Within r2SCAN+rVV10, PbMgBr4 in I41/a is found to have an energy of formation of -1.32 eV per atom.

Within r2SCAN, CsBaInBr4 in Imma is found to have an energy of formation of -1.80 eV per atom.

cubic perovskite strontium manganese trioxide was studied in r2SCAN, where its energy of formation equals -2.59 eV per atom.

Fe<sub>2</sub>SrGe<sub>2</sub> in I4/mmm, #139 was studied in PBE, where its energy of formation equals -0.27 eV per atom.

C3H3N3Cl4 in C2 was studied in r2SCAN+rVV10, where its energy of formation equals -0.03 eV per atom.

AgNaCl<sub>2</sub> in R-3m, #166 was studied in r2SCAN, where its energy of formation equals -1.36 eV per atom.

Within r2SCAN+U, LiVF6 in R-3 is found to have an energy of formation of -2.94 eV per atom.

Within r2SCAN, Ti2NiP2 in P21/m is found to have an energy of formation of -1.15 eV per atom.